Calculated properties

DFT-PBEsol run on antiferrodistortive SrTiO3 finished: mean electronic relative permittivity = 6.369, long-wavelength refractive index (mean over directions) = 2.524 [expt.: SrTiO3 (Pm-3m): refractive index 2.49 (average index); SrTiO3 (perovskite, Pm-3m): electronic permittivity 5.2]